Relaxed structures from a DFT study of interstitial O near the interface of amorphous SiO2 on amorphous InGaZnO4

They can include metastable forms and reference structures, such as a clean host or a free molecule. Learned potentials proposed many of the starting structures, and made any amorphous part.

A periodic cell (Ga20In20O151Si35Zn20, net moment 2 μB), relaxed in r2SCAN:
246
Lattice="11 0 0 0 11 0 0 0 26.3236" pbc="T T T"
O 6.86 4.511 0.077
O 7.608 9.937 0.149
Si 9.306 10.069 0.084
O 4.652 10.265 0.218
O 6.672 1.858 0.382
O 9.723 0.536 0.476
O 1.563 7.435 0.546
Zn 8.791 2.127 0.624
O 4.601 3.741 0.596
Zn 0.464 5.765 0.583
Ga 6.254 0.117 0.715
O 2.106 2.464 0.745
O 1.985 10.365 0.825
In 5.403 5.784 0.971
O 9.573 5.984 1.074
O 6.692 7.427 1.146
O 10.01 9.014 1.129
In 8.678 7.567 1.939
Ga 0.939 8.754 1.87
Zn 2.999 3.861 1.97
In 1.871 0.989 2.214
O 9.054 3.225 2.185
O 1.085 4.728 2.197
O 6.087 10.803 2.497
Zn 4.617 9.403 2.639
O 4.311 5.414 2.708
O 2.72 8.467 2.826
Ga 10.694 3.626 2.865
O 10.973 7.509 3.088
O 6.024 2.866 3.164
O 0.728 10.255 3.168
O 3.508 10.942 3.299
O 0.465 2.042 3.363
O 3.156 2.541 3.438
Zn 7.878 2.513 3.504
O 8.201 8.588 3.683
Ga 5.586 4.531 3.795
Zn 3.691 7.018 3.75
O 7.042 5.664 3.907
Zn 0.831 5.932 3.873
Zn 7.421 10.319 3.872
In 5.04 1.222 3.983
Ga 2.265 9.84 4.147
O 5.161 8.256 4.221
O 8.587 0.848 4.26
O 10.376 4.562 4.493
In 10.668 0.619 4.677
In 9.997 8.208 4.807
O 2.436 6.16 4.934
Zn 6.853 7.444 4.862
Ga 2.572 2.232 5.167
O 6.173 10.922 5.274
O 1.783 0.573 5.402
In 8.425 4.995 5.386
O 4.801 4.619 5.455
O 7.331 3.194 5.563
O 2.694 9.018 5.702
O 10.672 9.849 5.799
O 4.278 1.915 5.896
O 8.61 7.012 5.862
Zn 5.054 9.34 5.941
O 0.218 7.022 6.118
O 10.168 1.88 6.328
O 1.888 3.585 6.268
Zn 10.896 3.693 6.309
Ga 3.185 4.999 6.284
In 7.955 1.277 6.357
Ga 1.928 7.537 6.497
Ga 5.676 3.55 6.733
O 6.239 7.97 6.919
In 2.028 10.499 7.243
O 9.489 4.808 7.28
O 3.047 6.412 7.438
O 8.231 10.511 7.415
Ga 10.061 6.639 7.541
O 4.277 10.173 7.55
Ga 4.531 0.997 7.625
O 6.164 1.863 7.583
O 6.638 4.956 7.643
Zn 10.085 9.831 7.643
Ga 7.564 8.845 7.841
O 4.035 3.922 7.883
O 2.759 1.278 8.171
O 1.6 8.656 8.176
Zn 10.384 1.72 8.343
O 9.258 8.143 8.3
O 8.518 2.277 8.414
Ga 2.428 3.05 8.445
Zn 5.727 6.635 8.366
O 0.31 0.022 8.543
Ga 8.007 4.089 8.603
O 0.598 3.27 8.764
O 0.422 6.158 8.79
Ga 6.855 1.518 9.373
In 2.344 6.963 9.396
O 4.405 7.642 9.47
O 6.892 9.132 9.547
O 5.083 0.748 9.655
Ga 10.822 4.687 9.7
In 4.816 9.632 9.685
Zn 4.879 4.117 9.833
O 6.668 3.344 9.899
O 8.992 4.981 9.91
Zn 1.058 9.659 9.985
O 3.188 3.056 10.22
O 6.378 6.173 10.432
O 3.555 5.569 10.576
O 2.928 10.157 10.682
O 7.775 0.741 10.757
O 10.42 10.426 10.801
In 8.401 9.683 10.857
In 3.261 1.158 10.986
O 1.449 8.026 11.062
Ga 8.014 5.915 11.248
O 9.835 2.635 11.338
O 0.591 5.01 11.348
Ga 4.855 6.74 11.314
Zn 2.411 4.274 11.518
O 9.074 7.359 11.694
Ga 10.686 1.061 11.754
In 7.787 2.666 11.79
O 1.374 1.735 11.911
O 4.835 8.514 12.011
O 5.752 2.54 12.297
In 0.201 6.949 12.366
O 7.689 4.661 12.569
Zn 10.594 3.898 12.652
In 2.829 8.921 12.682
O 7.609 9.483 12.725
O 3.674 1.173 13.061
O 4.634 5.752 13.075
O 10.021 10.982 13.147
O 2.506 4.217 13.448
O 2.258 6.906 13.351
Si 5.197 1.576 13.513
Ga 5.843 9.222 13.495
O 1.518 10.252 13.485
O 5.997 0.162 13.603
Zn 8.629 8.055 13.637
O 10.284 5.545 13.667
O 10.555 8.448 13.749
Zn 7.979 0.13 13.828
O 8.272 2.051 13.87
In 6.05 4.275 13.9
Si 3.175 5.665 13.885
In 1.962 2.097 13.967
Si 0.038 9.973 14.03
O 10.855 2.621 14.103
O 6.732 7.781 14.357
O 4.204 9.276 14.504
O 5.23 2.572 14.762
Si 9.443 2.508 14.931
Si 9.755 5.442 15.196
O 9.045 4.008 15.426
O 8.557 10.02 15.367
O 6.376 5.373 15.542
O 3.424 5.733 15.478
O 8.695 6.663 15.461
Si 7.036 6.8 15.629
O 10.86 10.429 15.558
O 2.182 2.227 15.929
Si 4.173 9.828 16.051
O 9.516 1.494 16.159
O 0.03 5.563 16.16
O 2.867 10.72 16.343
O 5.537 10.667 16.318
Si 9.485 10.876 16.514
O 4.463 3.876 17.037
Si 3.604 5.218 17.009
O 6.627 7.51 17.022
Si 2.535 1.157 17.055
O 4.2 8.614 17.111
O 7.957 10.825 17.288
O 6.337 1.927 17.447
Si 6.452 0.313 17.492
O 2.125 4.989 17.646
Si 0.562 5.389 17.663
Si 4.984 2.668 17.94
Si 5.24 7.63 17.861
O 10.248 10.548 17.941
O 3.821 1.553 17.966
O 4.43 6.244 17.956
O 1.349 1.076 18.132
O 0.394 6.848 18.358
O 10.667 4.306 18.471
Si 0.041 0.568 18.89
O 6 10.81 18.968
O 10.093 1.839 19.271
O 5.678 8.2 19.322
O 5.317 3.205 19.434
Si 10.378 3.346 19.745
O 2.406 7.924 19.74
Si 0.929 7.246 19.814
Si 5.604 9.674 20.021
O 0.496 10.858 20.265
O 3.091 4.165 20.463
O 10.938 8.294 20.547
O 4.063 9.851 20.492
O 9.125 3.906 20.639
O 0.68 3.321 20.712
Si 4.661 3.912 20.7
O 1.04 5.898 20.695
O 5.317 5.374 20.956
Si 3.121 8.657 21.004
Si 1.679 4.495 21.15
Si 0.469 9.64 21.296
O 6.486 9.783 21.369
O 3.928 7.539 21.859
O 1.947 9.318 21.895
O 4.876 3.014 22.031
Si 8.776 3.902 22.216
Si 4.977 6.364 22.181
O 7.472 2.998 22.522
O 10.553 10.015 22.55
O 6.386 7.012 22.591
O 1.872 4.616 22.748
O 8.494 5.404 22.816
O 8.829 8.058 22.854
Si 6.536 10.368 22.888
O 5.902 0.853 22.969
Si 6.024 2.45 23.012
O 10.091 3.397 23.017
Si 7.85 6.835 23.209
O 8.107 10.582 23.24
O 4.35 5.463 23.403
Si 9.301 9.522 23.396
Si 2.889 4.97 23.937
O 5.842 9.405 23.971
O 5.736 2.958 24.53
Si 10.511 3.401 24.581
O 0.675 2.307 24.835
O 2.934 3.608 24.826
O 2.343 6.263 24.772
O 7.652 6.835 24.838
O 9.713 9.47 24.955
O 2.814 9.022 25.11
O 2.921 0.847 25.169
O 10.856 4.889 25.192
O 9.08 3.136 25.344
Si 2.182 2.299 25.452
In 6.221 8.361 25.64
In 8.695 5.216 25.741
Si 2.755 7.508 25.729
Si 3.09 10.406 25.946
Si 5.904 3.199 26.115
O 4.316 7.228 26.197

A periodic cell (Ga20In20O151Si35Zn20), relaxed in r2SCAN:
246
Lattice="11 0 0 0 11 0 0 0 26.3236" pbc="T T T"
O 6.835 4.572 0.018
Si 9.281 10.104 0.113
O 4.702 10.331 0.088
O 7.589 9.994 0.176
O 9.726 0.576 0.446
O 6.683 1.918 0.407
O 1.525 7.506 0.541
Zn 8.808 2.175 0.622
O 4.594 3.777 0.579
Zn 0.432 5.808 0.597
Ga 6.248 0.182 0.729
O 2.107 2.518 0.724
O 2.053 10.443 0.812
In 5.375 5.83 0.944
O 9.532 6.037 1.034
O 6.633 7.493 1.159
O 9.971 9.06 1.175
In 8.625 7.592 1.931
Ga 0.919 8.752 1.911
Zn 2.988 3.895 1.974
In 1.9 1.023 2.203
O 9.049 3.256 2.192
O 1.068 4.756 2.191
O 6.073 10.798 2.494
O 4.317 5.424 2.697
Zn 4.636 9.389 2.698
O 2.729 8.477 2.828
Ga 10.698 3.632 2.867
O 10.968 7.5 3.088
O 0.743 10.263 3.148
O 6.024 2.864 3.155
O 0.459 2.036 3.332
O 3.526 10.949 3.305
O 3.154 2.551 3.428
Zn 7.882 2.51 3.505
O 8.177 8.565 3.703
Ga 5.588 4.532 3.784
Zn 3.681 7.018 3.754
O 7.052 5.649 3.916
Zn 0.816 5.931 3.912
Zn 7.426 10.309 3.868
In 5.059 1.22 3.991
O 8.586 0.838 4.239
O 5.166 8.229 4.246
Ga 2.27 9.863 4.151
O 10.386 4.545 4.505
In 10.671 0.62 4.663
In 9.988 8.198 4.803
O 2.446 6.139 4.928
Zn 6.858 7.411 4.891
Ga 2.589 2.221 5.164
O 6.181 10.903 5.273
O 1.791 0.567 5.384
In 8.433 4.954 5.394
O 4.814 4.601 5.452
O 7.334 3.158 5.559
O 2.689 9.015 5.693
O 10.629 9.85 5.777
O 4.297 1.907 5.898
O 8.636 6.968 5.87
Zn 5.071 9.316 5.949
O 0.237 7.007 6.088
O 10.158 1.866 6.314
O 1.905 3.572 6.255
Zn 10.914 3.659 6.327
Ga 3.195 4.983 6.274
In 7.973 1.245 6.361
Ga 1.94 7.531 6.506
Ga 5.677 3.51 6.725
O 6.259 7.933 6.924
In 2.034 10.486 7.244
O 9.501 4.773 7.291
O 3.082 6.399 7.423
O 8.209 10.486 7.445
Ga 10.061 6.623 7.5
O 4.297 10.137 7.549
Ga 4.559 0.959 7.632
O 6.182 1.834 7.592
Zn 10.082 9.834 7.65
O 6.655 4.901 7.651
O 4.052 3.905 7.894
Ga 7.577 8.806 7.866
O 2.8 1.256 8.173
O 1.634 8.611 8.165
Zn 5.729 6.579 8.345
O 9.278 8.118 8.286
Zn 10.416 1.658 8.353
O 8.54 2.209 8.43
Ga 2.462 3.02 8.459
O 0.369 10.991 8.471
Ga 8.017 4.014 8.608
O 0.626 3.237 8.731
O 0.434 6.145 8.75
Ga 6.875 1.455 9.386
In 2.367 6.938 9.38
O 4.439 7.591 9.477
Ga 10.848 4.667 9.629
O 6.907 9.048 9.581
O 5.096 0.695 9.654
In 4.836 9.585 9.678
Zn 4.913 4.082 9.834
O 6.69 3.275 9.927
O 9.021 4.86 9.93
Zn 0.991 9.616 9.965
O 3.213 3.005 10.243
O 6.369 6.056 10.43
O 3.562 5.534 10.576
O 2.941 10.074 10.678
O 7.726 0.652 10.798
In 8.421 9.612 10.884
O 10.385 10.278 10.864
In 3.247 1.081 10.961
O 1.457 7.961 11.044
Ga 8.004 5.783 11.235
O 0.618 4.942 11.292
Ga 4.873 6.692 11.308
O 9.85 2.437 11.382
Zn 2.443 4.242 11.52
O 9.048 7.235 11.664
Ga 10.684 0.839 11.838
In 7.826 2.56 11.826
O 1.378 1.561 11.922
O 4.873 8.46 12.026
In 0.213 6.866 12.317
O 5.808 2.451 12.367
Zn 10.61 3.808 12.538
O 7.703 4.564 12.59
In 2.829 8.851 12.627
O 7.674 9.43 12.813
O 3.711 1.062 13.045
O 4.662 5.698 13.086
O 2.27 6.827 13.323
O 10.093 10.986 13.445
O 2.566 4.142 13.452
Zn 8.601 7.852 13.538
Ga 5.848 9.166 13.524
Si 5.211 1.477 13.555
O 10.306 5.448 13.617
O 1.538 10.096 13.585
O 6.042 0.083 13.692
O 10.514 8.331 13.689
Zn 8.052 0.081 13.85
In 2.014 2.029 13.936
In 6.035 4.17 13.889
Si 3.197 5.611 13.881
O 8.362 2.003 13.974
O 10.979 2.682 14.05
Si 0.051 9.806 14.083
O 6.714 7.713 14.383
O 4.166 9.178 14.508
O 5.181 2.486 14.796
Si 9.62 2.467 14.913
Si 9.809 5.381 15.152
O 8.689 6.561 15.374
O 9.199 3.926 15.511
O 6.372 5.261 15.542
O 3.411 5.709 15.485
Si 7.042 6.684 15.608
O 10.876 9.934 15.707
O 2.129 1.973 15.92
O 8.338 10.357 15.922
O 10.024 1.423 16.08
O 0.056 5.681 16.119
Si 4.078 9.671 16.06
O 5.355 10.64 16.307
O 2.752 10.476 16.487
Si 9.85 10.877 16.5
O 7.741 0.54 16.575
Si 3.544 5.206 17.021
O 6.707 7.381 17.031
Si 2.426 0.959 17.099
O 4.205 3.757 17.056
O 4.272 8.46 17.102
Si 6.301 0.359 17.363
O 6.125 1.934 17.551
Si 0.512 5.548 17.646
O 2.068 5.127 17.695
Si 5.32 7.498 17.865
Si 4.747 2.617 18.021
O 4.505 6.115 17.965
O 1.188 0.888 18.133
O 3.664 1.418 18.062
O 9.926 10.681 18.093
O 0.355 7.013 18.328
O 10.571 4.506 18.461
O 6.364 10.588 18.774
Si 10.854 0.684 18.986
O 10.011 2.045 19.215
O 5.771 8.083 19.319
O 5.129 3.191 19.478
O 2.44 8.022 19.641
Si 10.292 3.542 19.729
Si 0.949 7.386 19.768
Si 5.774 9.604 19.912
O 4.215 9.903 20.253
O 0.215 0.072 20.425
O 3.019 4.253 20.536
O 0.005 8.463 20.511
O 0.599 3.481 20.681
O 9.056 4.075 20.657
O 1.032 6.052 20.67
Si 4.58 3.962 20.753
Si 3.204 8.797 20.848
O 5.276 5.415 20.931
Si 1.601 4.633 21.166
Si 0.506 9.776 21.326
O 6.581 9.796 21.29
O 2.076 9.589 21.694
O 3.958 7.678 21.757
O 4.828 3.066 22.076
Si 4.943 6.453 22.124
Si 8.74 3.986 22.242
O 7.436 3.079 22.505
O 6.373 7.042 22.545
O 10.728 9.916 22.712
O 1.751 4.741 22.767
O 8.825 8.092 22.844
Si 6.643 10.408 22.807
O 5.97 0.879 22.864
O 8.469 5.455 22.925
Si 6.012 2.478 23.002
O 10.062 3.445 23.003
O 8.227 10.646 23.113
Si 7.807 6.91 23.233
O 4.257 5.579 23.332
Si 9.349 9.53 23.414
Si 2.821 5.068 23.922
O 5.985 9.438 23.896
O 5.724 2.926 24.534
Si 10.498 3.454 24.57
O 0.673 2.369 24.81
O 2.911 3.697 24.793
O 2.297 6.351 24.774
O 7.588 6.931 24.852
O 9.645 9.46 24.992
O 2.928 0.927 25.122
O 2.801 9.094 25.084
O 10.839 4.942 25.179
O 9.07 3.182 25.334
Si 2.18 2.372 25.43
In 8.672 5.279 25.686
Si 2.722 7.591 25.73
In 6.171 8.468 25.654
Si 3.11 10.488 25.904
Si 5.901 3.236 26.109
O 4.282 7.295 26.189

A periodic cell (Ga20In20O151Si35Zn20), relaxed in r2SCAN:
246
Lattice="11 0 0 0 11 0 0 0 26.3236" pbc="T T T"
O 6.906 4.526 0.038
O 7.654 9.955 0.149
Si 9.35 10.071 0.079
O 4.771 10.273 0.079
O 9.787 0.542 0.432
O 6.742 1.874 0.432
O 1.57 7.464 0.526
Zn 8.858 2.13 0.639
O 4.662 3.742 0.589
Zn 0.473 5.777 0.594
Ga 6.31 0.132 0.734
O 2.187 2.494 0.743
O 2.112 10.415 0.819
In 5.434 5.789 0.954
O 9.569 6.02 1.005
O 10.03 9.026 1.147
O 6.669 7.466 1.167
In 8.664 7.575 1.909
Ga 0.941 8.727 1.896
Zn 3.015 3.878 1.987
In 1.906 1 2.207
O 9.053 3.236 2.198
O 1.08 4.732 2.203
O 6.078 10.773 2.497
O 4.314 5.407 2.688
Zn 4.635 9.378 2.704
O 2.724 8.46 2.835
Ga 10.7 3.621 2.873
O 10.967 7.487 3.084
O 0.745 10.251 3.14
O 6.01 2.846 3.172
O 0.455 2.02 3.326
O 3.525 10.932 3.327
O 3.149 2.54 3.451
Zn 7.867 2.497 3.493
O 8.179 8.558 3.674
Ga 5.568 4.514 3.796
Zn 3.677 6.996 3.751
O 7.027 5.637 3.909
Zn 0.813 5.92 3.9
Zn 7.417 10.294 3.881
In 5.043 1.21 4.014
O 8.563 0.836 4.246
Ga 2.258 9.845 4.154
O 5.147 8.224 4.261
O 10.373 4.544 4.504
In 10.651 0.621 4.665
In 9.971 8.188 4.794
O 2.425 6.148 4.936
Zn 6.842 7.415 4.873
Ga 2.568 2.224 5.18
O 6.168 10.893 5.287
O 1.763 0.572 5.395
In 8.41 4.956 5.38
O 4.776 4.598 5.454
O 7.299 3.168 5.58
O 2.666 9.018 5.709
O 10.583 9.851 5.768
O 4.268 1.903 5.921
O 8.598 6.974 5.855
Zn 5.031 9.322 5.974
O 0.198 7.009 6.108
O 10.118 1.884 6.306
O 1.878 3.575 6.283
Zn 10.881 3.677 6.332
Ga 3.168 5 6.287
In 7.933 1.254 6.366
Ga 1.899 7.542 6.516
Ga 5.644 3.529 6.744
O 6.217 7.954 6.938
O 9.459 4.787 7.286
In 2.011 10.506 7.254
O 3.023 6.408 7.445
Ga 10.01 6.639 7.515
O 8.177 10.519 7.482
O 6.146 1.847 7.612
O 6.605 4.94 7.649
Zn 10.047 9.839 7.643
O 4.246 10.163 7.574
Ga 4.516 0.983 7.668
O 4.019 3.934 7.901
Ga 7.516 8.844 7.882
O 2.755 1.292 8.21
O 1.567 8.635 8.172
Zn 10.374 1.683 8.332
O 9.215 8.137 8.285
O 0.329 0.02 8.444
Ga 2.402 3.068 8.439
Zn 5.65 6.621 8.356
O 8.501 2.237 8.453
Ga 7.972 4.048 8.585
O 0.563 3.274 8.749
O 0.364 6.171 8.79
Ga 6.828 1.486 9.409
In 2.287 6.987 9.399
O 4.353 7.643 9.477
O 6.834 9.104 9.592
O 5.043 0.728 9.686
Ga 10.769 4.689 9.669
In 4.746 9.625 9.748
O 6.63 3.325 9.905
Zn 4.845 4.145 9.858
O 8.933 4.942 9.907
Zn 0.925 9.677 9.97
O 3.135 3.084 10.235
O 6.246 6.109 10.442
O 3.453 5.598 10.601
O 2.815 10.164 10.71
O 10.301 10.378 10.804
O 7.673 0.729 10.869
In 3.131 1.165 10.933
In 8.361 9.659 10.865
O 1.397 8.034 11.091
Ga 7.914 5.883 11.195
O 0.51 4.995 11.341
Ga 4.751 6.761 11.341
O 9.752 2.59 11.382
Zn 2.351 4.284 11.537
O 8.981 7.324 11.607
Ga 10.555 0.96 11.755
In 7.722 2.723 11.784
O 1.253 1.656 11.906
O 4.696 8.562 11.997
O 5.698 2.585 12.314
In 0.171 6.914 12.348
Zn 10.521 3.887 12.628
O 7.641 4.693 12.58
In 2.645 8.987 12.72
O 7.537 9.489 12.793
O 3.594 1.19 13.017
O 4.555 5.721 13.088
O 9.889 0.121 13.335
O 2.19 6.891 13.428
Zn 8.554 7.973 13.433
Si 5.096 1.619 13.496
O 2.412 4.193 13.459
Ga 5.672 9.294 13.476
O 5.905 0.199 13.612
Zn 7.882 0.257 13.6
O 10.472 8.485 13.565
O 10.244 5.567 13.71
O 1.359 10.32 13.717
In 6.007 4.291 13.924
Si 3.104 5.624 13.914
In 1.859 2.026 13.951
O 8.169 2.144 13.981
O 10.815 2.688 14.118
Si 10.825 9.975 14.067
O 6.319 7.767 14.277
O 3.985 9.326 14.481
O 5.123 2.598 14.756
Si 9.421 2.552 14.954
Si 10.025 5.343 15.291
O 8.418 7.325 15.272
O 9.101 4.041 15.527
O 6.523 5.394 15.529
O 3.438 5.598 15.508
Si 6.796 6.939 15.563
O 10.338 10.055 15.621
O 2.147 2.162 15.921
O 0.404 5.205 16.1
O 9.429 6.683 16.076
Si 3.971 9.761 16.06
O 9.648 1.538 16.187
O 5.356 10.572 16.28
O 2.695 10.651 16.463
O 7.882 10.688 16.518
Si 9.48 10.987 16.618
Si 3.68 5.062 17.026
O 6.454 7.596 16.983
Si 2.465 1.141 17.097
O 4.648 3.796 17.054
O 4.022 8.528 17.104
Si 6.497 0.139 17.255
O 6.361 1.744 17.393
Si 0.761 5.258 17.666
O 2.273 4.708 17.762
Si 5.046 2.531 17.941
Si 5.102 7.597 17.871
O 3.793 1.509 17.969
O 4.413 6.158 17.965
O 9.99 10.733 18.119
O 1.246 1.103 18.16
O 0.71 6.798 18.198
O 10.689 4.395 18.524
O 6.385 10.54 18.758
Si 10.954 0.687 19.007
O 5.621 8.106 19.327
O 10.043 1.973 19.387
O 5.402 3.038 19.447
O 2.629 8.015 19.607
Si 1.19 7.264 19.662
Si 10.371 3.483 19.821
Si 5.79 9.616 19.931
O 0.409 10.922 20.342
O 0.16 8.291 20.381
O 4.268 9.954 20.401
O 3.145 3.918 20.474
O 1.353 5.935 20.561
Si 4.729 3.792 20.689
O 9.149 4.081 20.73
O 0.681 3.415 20.756
O 5.269 5.313 20.872
Si 3.313 8.744 20.892
Si 1.799 4.495 21.122
Si 0.589 9.61 21.244
O 6.674 9.755 21.268
O 2.119 9.414 21.744
O 4.064 7.602 21.772
O 4.993 2.971 22.054
Si 5.032 6.351 22.087
Si 8.842 3.915 22.311
O 6.499 6.907 22.425
O 7.57 2.962 22.556
O 10.744 9.786 22.585
O 1.948 4.686 22.713
Si 6.709 10.318 22.805
O 6.049 0.79 22.933
O 8.9 7.984 22.869
Si 6.128 2.389 23.033
O 10.179 3.379 23.04
O 8.542 5.351 23.067
O 8.287 10.55 23.123
Si 7.856 6.828 23.251
O 4.408 5.515 23.357
Si 9.418 9.44 23.39
O 6.041 9.302 23.846
Si 2.952 5.025 23.916
O 5.807 2.876 24.548
Si 10.592 3.403 24.61
O 2.391 6.314 24.739
O 0.762 2.316 24.847
O 2.998 3.662 24.806
O 7.576 6.884 24.857
O 9.756 9.435 24.963
O 3.019 0.896 25.144
O 2.856 9.058 25.09
O 10.929 4.897 25.194
Si 2.273 2.341 25.449
O 9.157 3.139 25.361
In 8.725 5.234 25.658
Si 2.775 7.548 25.721
In 6.191 8.427 25.657
Si 3.172 10.447 25.912
Si 5.969 3.195 26.124
O 4.325 7.256 26.21

A periodic cell (Ga20In20O151Si35Zn20), relaxed in r2SCAN:
246
Lattice="11 0 0 0 11 0 0 0 26.3236" pbc="T T T"
O 6.843 4.572 0.012
Si 9.283 10.104 0.115
O 4.702 10.323 0.101
O 7.589 9.994 0.166
O 6.68 1.919 0.393
O 9.721 0.576 0.457
O 1.522 7.497 0.532
Zn 8.803 2.176 0.626
O 4.599 3.783 0.572
Zn 0.431 5.799 0.591
Ga 6.252 0.184 0.726
O 2.121 2.511 0.724
O 2.048 10.435 0.81
In 5.386 5.83 0.945
O 9.53 6.038 1.014
O 6.625 7.503 1.172
O 9.97 9.06 1.179
In 8.623 7.587 1.922
Ga 0.917 8.749 1.902
Zn 2.994 3.891 1.97
In 1.9 1.018 2.201
O 9.046 3.256 2.196
O 1.067 4.749 2.186
O 6.079 10.8 2.491
O 4.317 5.42 2.694
Zn 4.641 9.384 2.683
O 2.73 8.471 2.819
Ga 10.698 3.627 2.865
O 10.97 7.494 3.083
O 0.745 10.258 3.146
O 6.024 2.86 3.153
O 0.458 2.032 3.329
O 3.53 10.944 3.298
O 3.155 2.548 3.428
Zn 7.881 2.506 3.507
Zn 3.683 7.015 3.746
O 8.178 8.559 3.7
Ga 5.587 4.527 3.78
O 7.051 5.646 3.913
Zn 0.82 5.926 3.9
Zn 7.429 10.304 3.863
In 5.059 1.215 3.988
Ga 2.274 9.855 4.141
O 8.587 0.832 4.236
O 5.165 8.23 4.24
O 10.386 4.544 4.502
In 10.672 0.613 4.659
In 9.988 8.188 4.799
O 2.445 6.138 4.923
Zn 6.856 7.41 4.883
Ga 2.592 2.219 5.164
O 6.185 10.9 5.271
O 1.792 0.565 5.38
O 4.812 4.597 5.447
In 8.43 4.954 5.39
O 7.335 3.154 5.557
O 2.694 9.012 5.686
O 10.629 9.843 5.771
O 4.301 1.905 5.897
O 8.632 6.968 5.872
Zn 5.068 9.316 5.944
O 0.234 7 6.091
O 10.154 1.866 6.305
O 1.905 3.568 6.26
Zn 10.911 3.66 6.316
Ga 3.195 4.982 6.269
In 7.968 1.238 6.355
Ga 1.938 7.529 6.495
Ga 5.675 3.506 6.721
O 6.255 7.933 6.92
In 2.041 10.484 7.236
O 9.496 4.768 7.288
O 3.082 6.399 7.417
O 8.214 10.485 7.446
Ga 10.06 6.617 7.505
O 4.297 10.139 7.546
Ga 4.562 0.961 7.636
O 6.186 1.832 7.592
O 6.651 4.901 7.642
Zn 10.087 9.826 7.643
O 4.051 3.907 7.889
Ga 7.575 8.805 7.858
O 2.802 1.258 8.172
O 1.626 8.608 8.152
Zn 10.418 1.655 8.331
Zn 5.717 6.582 8.338
O 9.275 8.115 8.29
O 8.543 2.207 8.437
Ga 2.456 3.023 8.448
O 0.373 10.991 8.456
Ga 8.016 4.016 8.595
O 0.62 3.232 8.739
O 0.423 6.133 8.761
Ga 6.885 1.447 9.391
In 2.355 6.939 9.368
O 4.425 7.6 9.474
Ga 10.833 4.653 9.645
O 6.905 9.055 9.573
O 5.103 0.697 9.655
In 4.832 9.591 9.677
Zn 4.905 4.087 9.829
O 6.686 3.278 9.913
O 9.002 4.878 9.925
Zn 0.991 9.627 9.955
O 3.209 3.012 10.232
O 6.346 6.059 10.414
O 3.543 5.538 10.569
O 2.932 10.092 10.664
O 7.738 0.662 10.825
O 10.382 10.308 10.841
In 8.432 9.588 10.869
In 3.23 1.096 10.96
O 1.449 7.969 11.027
Ga 7.987 5.819 11.221
O 0.595 4.937 11.308
Ga 4.853 6.701 11.298
O 9.829 2.494 11.395
Zn 2.427 4.239 11.511
O 9.02 7.273 11.656
Ga 10.664 0.886 11.79
In 7.797 2.627 11.794
O 1.35 1.633 11.91
O 4.866 8.471 12.02
O 5.782 2.483 12.344
In 0.198 6.865 12.293
Zn 10.617 3.809 12.6
O 7.674 4.612 12.586
In 2.819 8.855 12.609
O 7.657 9.448 12.799
O 3.685 1.101 13.04
O 4.631 5.713 13.077
O 2.244 6.846 13.317
O 10.07 0.043 13.405
O 2.521 4.161 13.446
Si 5.189 1.516 13.538
Ga 5.817 9.201 13.526
O 1.531 10.179 13.471
O 10.287 5.47 13.626
Zn 8.606 7.904 13.575
O 10.52 8.386 13.588
O 6.02 0.115 13.664
Zn 8.031 0.149 13.661
In 1.974 2.038 13.937
In 6.019 4.21 13.892
Si 3.166 5.624 13.874
O 8.283 2.037 13.962
Si 0.055 9.858 13.974
O 10.911 2.655 14.129
O 6.694 7.788 14.414
O 4.116 9.224 14.485
O 5.166 2.526 14.777
Si 9.516 2.482 14.943
Si 9.77 5.406 15.156
O 8.663 6.604 15.359
O 9.119 3.964 15.5
O 6.345 5.319 15.535
O 3.389 5.719 15.474
Si 7.017 6.74 15.621
O 0.071 9.929 15.643
O 9.598 9.723 15.786
O 2.114 2.036 15.915
Si 4.017 9.731 16.038
O 0.016 5.677 16.131
O 9.728 1.434 16.161
O 5.241 10.752 16.279
O 2.672 10.515 16.461
O 7.69 10.912 16.695
Si 9.276 0.013 16.773
O 4.267 3.799 17.044
Si 3.54 5.215 17.01
Si 2.408 1.009 17.087
O 6.676 7.419 17.051
O 4.246 8.519 17.072
Si 6.285 0.33 17.344
O 6.186 1.93 17.453
Si 0.512 5.549 17.647
O 2.058 5.089 17.668
Si 5.272 7.554 17.86
O 3.684 1.454 18.009
Si 4.81 2.618 17.962
O 4.453 6.171 17.954
O 1.183 0.977 18.137
O 9.88 10.754 18.232
O 0.393 7.023 18.315
O 10.564 4.531 18.484
O 6.178 10.69 18.824
Si 10.894 0.736 19.037
O 10.024 2.078 19.294
O 5.699 8.146 19.318
O 5.184 3.17 19.438
O 2.449 8.061 19.658
Si 10.302 3.586 19.768
Si 0.965 7.41 19.76
Si 5.706 9.652 19.951
O 0.335 0.091 20.442
O 4.172 9.926 20.397
O 3.047 4.24 20.487
O -0.001 8.48 20.492
O 0.617 3.518 20.701
Si 4.609 3.936 20.709
O 9.068 4.131 20.692
O 1.075 6.075 20.662
O 5.298 5.39 20.923
Si 3.187 8.77 20.922
Si 1.651 4.654 21.147
Si 0.508 9.773 21.339
O 6.583 9.81 21.294
O 3.949 7.618 21.779
O 2.042 9.5 21.796
O 4.841 3.045 22.04
Si 4.967 6.417 22.125
Si 8.746 3.987 22.271
O 7.442 3.07 22.505
O 6.398 7.028 22.515
O 1.816 4.754 22.745
O 10.679 9.952 22.688
Si 6.616 10.399 22.82
O 5.957 0.875 22.889
O 8.835 8.081 22.86
Si 6.011 2.474 22.994
O 10.072 3.43 23.013
O 8.472 5.438 23.005
O 8.192 10.629 23.162
Si 7.807 6.91 23.25
O 4.316 5.546 23.357
Si 9.335 9.53 23.426
Si 2.862 5.057 23.923
O 5.939 9.415 23.888
O 5.72 2.943 24.52
Si 10.509 3.442 24.579
O 0.68 2.353 24.819
O 2.92 3.681 24.788
O 2.328 6.338 24.771
O 7.567 6.948 24.866
O 9.664 9.461 24.998
O 2.937 0.917 25.124
O 2.806 9.086 25.085
O 10.855 4.932 25.177
O 9.079 3.178 25.341
Si 2.19 2.361 25.431
In 8.675 5.279 25.662
Si 2.727 7.582 25.73
In 6.153 8.473 25.66
Si 3.111 10.478 25.906
Si 5.903 3.241 26.096
O 4.283 7.296 26.206
